Computed values

PBEsol ΔSCF on r2SCAN+rVV10 geometries run on clean Cu(111), N atom (bonded to 2 H and C, and to Cu of the surface; one of 2 alike) of intact adsorbed ethylenediamine, areal coverage of 1.14 per square nanometer (remark: its lab check passed, but had no case like this) finished: N 1s core-level binding energy relative to EF (calibrated against one experimental peak) = 399.91 eV
r2SCAN+rVV10//rev-vdW-DF2 run on reaction Ru(C2H5)Cp(CO)2* → Ru(cyclo[CCHCHCHCH])(C2H5)(CO)2* + H* on Ru(10-11) (remark: the same calculation in rev-vdW-DF2 missed its lab check) finished: activation barrier relative to the adsorbed reactant = 0.19 eV, ETS relative to the gas-phase reactant = -3.71 eV
r2SCAN+rVV10 run on amorphous Si3N4 with 4.3 NH2 and 4.3 NH per nm², full inhibitor layer of trimethoxy(phenyl)silane (bound by SiPh(OMe)3 + H* → SiC8H11O2* + CH4O), 1.16 nm² cell, 1.7 molecules per nm² (remark: this method missed its lab check on layers' densities and losses; one patch of a glass that a learned potential made; the slab has a lower form; this layer may not form) finished: mean reaction energy per molecule = -0.39 eV, ΔEr of re-attaching the weakest-held molecule = -0.34 eV
DFT-r2SCAN run on InGaZnO4 in the amorphous phase, Ga atom (bonded to 4 O; 3.21 Å from the defect) at interstitial H (charge -1; as H on metal; nearest metals In at 1.8 Å, In at 1.9 Å, Ga at 3.1 Å, Ga at 3.2 Å and Zn at 3.4 Å) (remark: not checked against measurements; a learned potential made the glass; usually not the lowest form at this charge; includes a lasting rearrangement of the glass; without the cell's charged background, about 0.2 eV higher per unit of positive charge; with the core hole its sign may differ) finished: Ga 1s binding energy shift without final-state effects, relative to the Ga average in the defect-free film = -0.33 eV, initial-state chemical shift of the Ga 1s XPS binding energy from the same atom's defect-free value = 0.11 eV
rev-vdW-DF2//r2SCAN+rVV10 run on SOCl2 adsorbate on a clean TiO2(101) substrate (anatase phase), non-dissociative adsorption, θ = 0.86 nm⁻² (remark: not checked against measurements) finished: ΔE_ads (negative means binding) = -0.67 eV
r2SCAN+rVV10 run on tetragonal P42/nmc HfO2 with Ba substituting 3.12% of the cation sites and charge-compensating vacancies on 1.56% of the O sites, +2% biaxial strain relative to the polar phase's (001) plane, lowest-energy orientation for this phase, one Hf31BaO63 SQS cell (remark: the tetragonal cell is distorted, and is tetragonal only on average) finished: ρ = 10.022 g/cm^3, effective phonon frequency of the polar modes = 217 cm^-1
r2SCAN ΔSCF on r2SCAN+rVV10 geometries run on bare Si(100), with buckled dimers (p(2×2)), Br atom (bonded to Si of the surface) of reacted TiBr4 (split into Br3Ti (on Si) and Br (on Si)), coverage 0.85 per nm² (remark: not checked against measurements; other products may be lower) finished: ΔBE(Br 3d5/2) vs. Br bonded to Ti in TiBr4(g) = -2.08 eV, initial-state term of ΔEB(Br 3d5/2) relative to Br attached to Ti in TiBr4 gas = -0.58 eV, Br 3d5/2 final-state shift (screening part only) vs. Ti-bonded Br in TiBr4(g) = -1.50 eV
RPBE//rev-vdW-DF2 run on reaction MoCp(CO)2(NO)* → MoCp(CO)2* + NO* on Mo(110) (remark: an earlier saddle may be higher; it probably has a faster way to split) finished: activation barrier relative to the adsorbed reactant = 0.55 eV, ETS relative to the gas-phase reactant = -2.95 eV
DFT-PBEsol run on S substituting for Cu at the metastable form of the coincidence interface of Al-terminated θ-CuAl2(001) with N-terminated WC-type TaN(0001), 1.08 nm² of interface per solute atom, surface cell ratio 3:15, relative rotation 15°, residual TaN strain 0.1% / -3.7% (remark: the same calculation in r2SCAN missed its lab check; an idealized interface, with no sites tried inside the TaN; the clean interface may be only metastable; a lower structure may exist; the fracture surfaces are metastable; a lower, rearranged form isn't counted; the conductor would break within itself first) finished: change in Griffith work of interfacial separation per solute atom (Rice-Wang, negative if embrittling), solute on the CuAl2 fracture surface = -0.84 eV
B2GP-PLYP-D3(BJ)//ωB97X-D3(BJ) run on gaseous CuF(vtms), name: fluoro(vinyltrimethylsilane)copper (remark: not checked against measurements; the double hybrid and the other functionals disagree) finished: vertical ionisation energy (VIE) = 9.97 eV, ionization energy (adiabatic, cation rearranged) = 9.51 eV
TASK run on V_O defect in the interface region of a-HfO2 on a-InGaZnO4, 0.0 Å into the a-HfO2 from interface 1 (remark: one site in one model; a metastable level in HSE06; includes a wider rearrangement of the stack; the same calculation in HSE06 missed its lab check) finished: Fermi level above the amorphous InGaZnO4 VBM at which charge states +1 and 0 have equal formation energy = 2.00 eV
HSE06 ΔSCF on r2SCAN geometries run on amorphous oxide of In and Zn in the atomic ratio 2:1, O atom (neighbours In at 2.13 Å (which has 5 O), In at 2.22 Å (5 O), In at 2.25 Å (5 O), In at 2.31 Å (6 O); 2.76 Å from the defect) at an O vacancy (charge +2; the missing O was bonded to 3 In; nearest metals In at 2.2 Å, In at 2.2 Å, In at 2.8 Å, In at 3.3 Å and In at 3.6 Å) (remark: not checked against measurements; a learned potential made the glass; includes a lasting rearrangement of the glass; without the cell's charged background, about 0.2 eV higher per unit of positive charge) finished: core-electron binding energy shift ΔCEBE of O 1s from the O mean in the defect-free film = 1.12 eV
ωB97X-D3(BJ) run on gaseous MoMeCl2, name: dichloro(methyl)molybdenum finished: vibrational zero-point energy = 1.007 eV, lowest harmonic wavenumber ν̃_min = 59 cm^-1, highest harmonic frequency = 3137 cm^-1
optB88-vdW//r2SCAN+rVV10 run on amorphous SiO2 with 4.1 OH per nm², reaction Ru(PhEt)(Et-chd) → Ru(PhEt)* + Et-chd (Ru(PhEt)(Et-chd) = (1-ethyl-1,4-cyclohexadiene)(ethylbenzene)ruthenium) at a full inhibitor layer of (dimethylamino)trimethylsilane (bound by SiMe3(NMe2) + H* → SiC3H9* + C2H7N; 2.8 per nm²), less one molecule per cell,, 1.45 nm² cell (remark: not checked against measurements; from a constrained structure, not a true saddle; one patch of a glass that a learned potential made; the constraint may raise the top; the slab has a lower form; the top is only rough) finished: apparent barrier (transition state vs. separated reactants) = 2.01 eV, activation energy from the adsorbed state = 3.16 eV, transition-state energy difference between the inhibited and uninhibited surfaces (inhibited − uninhibited, each at its best site) = 2.03 eV
rev-vdW-DF2 run on Si2H6 surface species on a Mo3Si(110) slab with silicon termination (remark: this method missed its lab check; an adsorbate has partly split) finished: binding energy to the surface (negative if bound) = -1.72 eV, formation energy ΔEf with respect to gaseous SiH4 and H2 = -1.61 eV
HSE06 on r2SCAN geometries run on amorphous In-Ga-Zn oxide (In:Ga:Zn = 5:1:3), O atom (bonded to 2 In, 1 Ga and 1 Zn; 2.62 Å from the defect) at interstitial H (charge -1; as H on metal; nearest metals In at 1.8 Å, Zn at 1.9 Å, In at 2.3 Å, Ga at 2.5 Å and Zn at 3.4 Å) (remark: such values missed their lab check; a learned potential made the glass; usually not the lowest form at this charge) finished: C_Q (e²qQ/h) of ¹⁷O = 3.66 MHz